Calculated properties

crystal & symmetry & case & method & remark & result \\
\hline
wurtzite GaN & P63mc & Cu on Ga's site, charge 0, spin 1, about Cs symmetry, nucleus: Cu with 4 N at 1.96 to 1.99 Å, part of the defect and with the most spin & PBEsol on HSE06 geometries & not checked against measurements & e²Qq/h for ⁶³Cu -58.3 MHz \\
hydroxylated monoclinic HfO₂(1̄11) (2.3 terminal OH and 2.3 bridging OH per nm²) with adsorbed AsH₃ & - & coverage 0.76 per nm², intact & r2SCAN+rVV10 & - & Q_Bader(adsorbate), net 0.07 e; ΔE_vac on adsorption -0.26 eV \\
In-site Al with added H close to the a-HfO₂/a-In₂O₃ interface & - & 6.7 Å into the amorphous In2O3 from interface 1 & r2SCAN meta-GGA & one site in one model; this method missed its lab check & O–H separation at charge state +1 1.023 angstrom; harmonic O-H stretching-mode wavenumber (q = +1) 2473 cm-1; O-D stretch frequency in the harmonic approximation, charge state +1 1800 cm-1 \\
bare Mo(110) surface & - & O atom (bonded to C and Si) of intact adsorbed Si(OEt)4, coverage 0.89 per nm² & RPBE ΔSCF on r2SCAN+rVV10 geometries & its lab check passed, but had no case like this; partly dissociated, with a bond stretched by over 18%; the hole is probably overscreened in this small cell & Fermi-referenced O 1s XPS binding energy calibrated to a single measured peak 532.15 eV \\
clean silver (111) surface & - & ordered monolayer of the carboxylic acid C9H18O2 (R-COOH → RCOO* + ½ H2, R = octyl), 4.63 molecules per nm², 1 per cell & optB88-vdW on rev-vdW-DF2 geometries & not checked against measurements & per-molecule reaction energy ΔE_r (from the uncoated surface and gaseous reactant, ΔE_r < 0 favorable) -1.21 eV \\
Si & - & interstitial Y atom, net spin 2 μB at charge +1 and 3 μB at charge 0 & HISS & the spin is unsure; this method missed its lab check & (1+/0) CTL above the VBM 1.19 eV; (1+/0) CTL below the CBM 0.22 eV \\
α-cristobalite SiO2(101) with 4.9 single silanols per nm² & - & N atom (in C6H19HfInN3O2; bonded to 2 C, Hf and In) of the adsorbed product of the step In-O-H* + Hf(NMe2)4 → In-O-Hf(NMe2)3* + HNMe2 (earlier: InMe3 binds at O-H and loses Me as CH4, then H2O replaces the grafted group's Me with OH, releasing CH4 (twice)), coverage 0.61 per nm² & HSE06 ΔSCF on r2SCAN+rVV10 geometries & not checked against measurements; the product may have lower forms & N 1s BE shift from N attached to 2 C and one Hf in TDMAHf vapor 1.53 eV \\
gas-phase reaction Cu(allyl) → Cu + allyl & - & - & ωB97M-V//PBE0-D3(BJ) & not checked against measurements & reaction enthalpy for bond cleavage at 298 K 176.9 kJ/mol; Gibbs free energy of reaction at 298 K and 1 bar 144 kJ/mol; Gibbs free energy of reaction at 500 K and 1 bar 121 kJ/mol; Gibbs free energy of reaction at 700 K and 1 bar 98 kJ/mol \\
Zn and Ti co-doped wurtzite Al₀.₆₇Sc₀.₃₃N (2.08% and 2.08% of cation sites, respectively) & - & stress-free, one quasi-random Al30Sc16TiZnN48 cell & r2SCAN+rVV10 & not checked against measurements & lattice parameter a 3.271 angstrom; lattice parameter c 4.989 angstrom \\
non-crystalline Si₃N₄ with 4.3 surface NH₂ and 4.3 surface NH per square nanometer & - & reaction N-H* + HfCl4 → N-HfCl3* + HCl at a full inhibitor layer of butanal (bound by butanal → C4H8O*; 0.9 per nm²), 1.16 nm² cell & r2SCAN+rVV10 & not checked against measurements; from a constrained structure, not a true saddle; its edge-sharing tetrahedra may be unusually reactive; one patch of a glass that a learned potential made; the slab has a lower form & apparent activation energy relative to the separated reactants -1.22 eV; activation barrier from the adsorbed state 0.70 eV; ΔE_TS = E_TS(with inhibitor) − E_TS(without inhibitor), best site on each surface 0.07 eV \\
Pt₂Si & I4/mmm & in tension along [110], other stresses relaxed & r2SCAN meta-GGA & - & lowest phonon frequency at 2.1% tensile strain (small-supercell wavevectors, translational modes excluded, negative if imaginary) 2.29 THz \\
TiN(100) (bare) vs. a-Si₃N₄ (NH₂: 4.3 nm⁻², NH: 4.3 nm⁻²) & - & initial uptake of (2,4-dimethylpentadienyl)(ethylcyclopentadienyl)ruthenium after the inhibitor aniline (100 Pa; a full layer wherever it stays), precursor at 10 Pa & transition-state theory on rev-vdW-DF2//r2SCAN+rVV10 (no better than guessing on published processes) & this method missed its lab check on sticking probabilities; first steps on ideal surfaces, not a film's selectivity; one patch of a glass that a learned potential made; the limits are for a further step that takes 1 s or no time; the slab has a lower form; this approach missed its lab check on selectivity; uptake on Si3N4 may be too low; uptake on TiN(100) is rough & log₁₀ of uptake rate on TiN(100) over Si₃N₄ (lower limit, 150 °C) -57.4; log10 of the TiN(100)/Si₃N₄ uptake rate ratio, upper limit, at 150 °C -50.1 \\
manganese incorporated on the silicon sublattice at the [11̄0]-axis (112) symmetric tilt grain boundary of C11b-phase MoSi₂ & - & 1.22 solute atoms per nm² & r2SCAN meta-GGA & not checked against measurements & E_seg at the most stable site vs. the same site type in bulk MoSi₂ (negative if bound) -0.67 eV \\
fcc Ir(111) / L10 TiAl(101) junction & - & listed from the bottom up, matched at 4:2 surface cells, strained by up to 2.5%, close-packed rows parallel & r2SCAN + Landauer transport & this method missed its lab check on sharp joins of pure metals; an idealized interface; its magnetic state is unsure & RA 1.31 fΩ m²; average electron reflection coefficient, incident from the bottom Ir 74.9 %; average electron reflection probability on incidence from the upper TiAl 46.0 %; Landauer conductance per unit area 0.4598 ×10¹⁵ S/m² \\
aqueous reaction in which the HO₂⁻ anion oxidizes the germanium–silicon bond of the SiGe model cluster GeH₂(SiH₃)-SiH₃ & - & no further explicit waters, etchant at 1 mol/L, multistep oxidation & ωB97M-V/SMD//B3LYP-D4 & this method missed its lab check; with so few waters the separated reactants lie too high, so the etchant seems too reactive & ΔE_el(separated reactants → reactant complex) -10.6 kJ/mol; electronic energy change from the separated reactants to the first transition state (forming the Si-O bond) -12.2 kJ/mol; electronic energy of the intermediate relative to the separated reactants (with the bond whole) -61.5 kJ/mol; electronic energy of the second transition state relative to the separated reactants (Ge-O forms, Ge-Si breaks and O-O breaks) -27.0 kJ/mol; electronic energy of the exit-channel complex relative to the separated-reactant asymptote -474.1 kJ/mol \\
non-crystalline In–Ga–Zn oxide with [In]:[Ga]:[Zn] = 1:3:2 & - & Zn atom (bonded to 4 O at 1.88 to 2.09 Å), defect-free, quenched sample 2 & r2SCAN with semicore states & such values missed their lab check; a learned potential made the glass; the sign means little, as η is near 1 & electric quadrupole interaction constant C_Q(⁶⁷Zn) 24.2 MHz \\
fragmentation of surface-bound MoO(NH₃)Cl₄ into surface-bound MoOCl₄ and NH₃ on the (001) face of beta-Mo₂N terminated by molybdenum and nitrogen & - & - & r2SCAN+rVV10//rev-vdW-DF2 & the same calculation in rev-vdW-DF2 missed its lab check; only an estimate, as no saddle converged; further bonds break past the saddle & activation energy (E_a) relative to the adsorbed reactant state 0.44 eV \\
gas-phase dissociative electron attachment e⁻ + TiF4(py) → TiF3(py)⁻ + F & - & py: pyridine & B2GP-PLYP-D3(BJ)//ωB97X-D3(BJ) & not checked against measurements; a ground state's spin is unsure & thermodynamic threshold energy at 0 K 4.42 eV \\
hydroxyl-terminated α-Al₂O₃(0001), 15.3 bridging OH per nm² & - & reaction O-H* + (O)2AlMe* → (O)3Al* + CH4 (later ligand exchange; following O-H* + AlMe3 → O-AlMe2* + CH4 and then O-H* + O-AlMe2* → (O)2AlMe* + CH4; the grafted Al is bonded to one Al, two O and one OH of the surface), 1.37 nm² cell & r2SCAN+rVV10 & this method missed its lab check on barriers & E_act 2.00 eV \\
a Si vacancy near the interface of SiO2 on Si(001) under 1.5% biaxial tension & - & 7.6 Å into the Si from interface 1, at a site bonded to 4 Si & TASK & one site in one model; one charge is only metastable; the defect moves or rebonds away from this site; the same calculation in HSE06 missed its lab check & -1/-2 trap level above the silicon valence band edge 0.76 eV \\
the gas-phase insertion TiF4 + SiF2 → Ti(SiF3)F3 & - & - & PW6B95-D3(BJ)//ωB97X-D3(BJ) & the same calculation in ωB97M-V missed its lab check on transition metals' reaction enthalpies & 298 K reaction enthalpy -77.1 kJ/mol \\
gas-phase ion-pair formation e⁻ + ReO3(OMe) → ReO2(OMe)⁺ + O⁻ + e⁻ & - & - & CCSD(T)//ωB97X-D3(BJ) & not checked against measurements; some of this molecule's thresholds have a large triples correction & thermodynamic threshold energy at 0 K 13.47 eV \\
bare TiN(100) surface & - & tricarbonyl(2,3-dimethylbutadiene)ruthenium adsorbed, 1.16 nm² cell & transition-state theory on optB88-vdW//r2SCAN+rVV10 & not checked against measurements & E_a(molecular desorption, 250 °C) in the Arrhenius rate law 1.48 eV; log10 k_des (k_des in s⁻¹) for desorption of the intact molecule at 150 °C 2.8; log10 k_des (k_des in s⁻¹) for desorption of the intact molecule at 250 °C 6.2; log10 k_des (k_des in s⁻¹) for desorption of the intact molecule at 350 °C 8.5; log10 k_des (k_des in s⁻¹) for desorption of the intact molecule at 450 °C 10.1 \\
clean copper (100) surface & - & ordered monolayer of the thiol C12H23F3S (R-SH → RS* + ½ H2, R = 12,12,12-trifluorododecyl), 3.94 molecules per nm², 1 per cell & rev-vdW-DF2 & without the metal adatoms that real thiolates bind & total number of gauche linkages in the tails 0 per cell; mean molecule–substrate bond count 4 per molecule; mean bond length between adsorbate S and surface Cu 2.40 angstrom \\
PtCd & P4/mmm & (100) top surface, current in that plane and perpendicular to [010], single crystal with fully diffuse surfaces & r2SCAN + a Boltzmann size-effect model & not checked against measurements; its bulk resistivity comes from a calculation that missed its lab check & thin-film resistivity at 295 K and 5 nm thickness 12.5 uOhm cm; thin-film resistivity at 295 K and 10 nm thickness 7.84 uOhm cm; thin-film resistivity at 295 K and 20 nm thickness 5.28 uOhm cm \\
Si₂₂C₂₂O₃₃H₆₆ supercell representing low-k OSG (SiCOH) with one terminal methyl per Si & - & reaction Si-CH3 + H2O → Si-OH + CH4 of one molecule with one Si-CH3 bond, at one 1.84 Å bond picked as typical, with the attacked Si bonded to 3 O and 1 C, and the leaving C to 3 H and 1 Si at angles of 111°, 111° and 111° to the bond, at the transition state & r2SCAN+rVV10 & the glass is a bond-switching model & imaginary frequency ν‡ with the rest of the glass network frozen 1145 cm-1; internuclear distance r between the attacked silicon and the leaving carbon 2.18 angstrom; d(Si–O) between the attacked atom and the O from the molecule 1.85 angstrom; separation of the migrating hydrogen from the molecule-derived oxygen 1.14 angstrom; r(leaving C···transferred H) 1.45 angstrom \\
adsorbed HCp on the (110) surface of CoAl terminated by both aluminum and cobalt & - & - & RPBE//rev-vdW-DF2 & the same calculation in rev-vdW-DF2 missed its lab check on binding energies & harmonic-oscillator adsorption free energy at 10 Pa, 200 °C 0.69 eV; harmonic-oscillator adsorption free energy at 10 Pa, 300 °C 0.97 eV; harmonic-oscillator adsorption free energy at 10 Pa, 400 °C 1.25 eV \\
conversion of adsorbed CH₃ and adsorbed oxygen into adsorbed CH₂ and adsorbed OH on W(110) & - & - & harmonic transition-state theory on r2SCAN+rVV10//rev-vdW-DF2 & the same calculation in rev-vdW-DF2 missed its lab check on barriers & base-10 logarithm of the per-site forward rate constant in s⁻¹ at 200 °C and unit coverages -1.5; base-10 logarithm of the per-site forward rate constant in s⁻¹ at 300 °C and unit coverages 1.0; base-10 logarithm of the per-site forward rate constant in s⁻¹ at 400 °C and unit coverages 2.8; log10 k_b (s⁻¹ per site, unit coverages) at 300 °C 8.5 \\
AlN(0001), with NH2 on three in four of the top Al atoms and NH3 on the rest, carrying the product of N-H* + Ru(EtCp)2 → N-Ru(EtCp)* + EtCpH & - & H2 adsorbed, 1.00 nm² cell & r2SCAN+rVV10 & not checked against measurements; the polar slab has an unscreened field; the precursor's own reaction is doubtful; the reference surface relaxed to a lower form & E_ads of the molecule (negative = bound) -0.07 eV \\
clean NiSi(010) (Pnma setting, b the shortest axis) & - & surface Si atom (bonded to 4 Ni and Si, and to O of the adsorbate; 0.1 Å above the adsorbate-free surface's top heavy atom) beside reacted AlMe2(OiPr) (split into C4H10AlO (on Ni and Si) and CH3 (on Si)), coverage 0.44 per nm² & PBEsol ΔSCF on r2SCAN+rVV10 geometries & its lab check passed, but had no case like this; the thin slab distorts; the surface is metastable, as it has a lower form; other products may be lower & Fermi-referenced Si 2p3/2 XPS binding energy calibrated to a single measured peak 100.18 eV; Si 2p3/2 core-level shift with respect to the substrate line 0.42 eV \\
second transition state in the aqueous cleavage of the Si-O bond of Si(OSiH3)2F-OSiH3 (a cluster model of SiO2) by H2O2 (keeping its O-O bond) & - & 3 further explicit waters, etchant at 1 mol/L, associative path; at this point: H transfer & B3LYP-D4/C-PCM & - & interatomic distance r(Si-O) for the bond to the departing group 1.832 angstrom; magnitude of the unstable-mode frequency 372 cm-1 \\
NiAs-type PdSb & - & - & PBEsol + Boltzmann transport with electron-phonon scattering & the same calculation in r2SCAN missed its lab check & a-axis phonon-limited resistivity at 295 K 13.6 uOhm cm; phonon-limited electrical resistivity along c at 295 K 15.6 uOhm cm; phonon-limited ρ (295 K, from direction-averaged σ) 14.2 uOhm cm; electron mean free path at 295 K, ρλ/ρ_ph 7.09 nm \\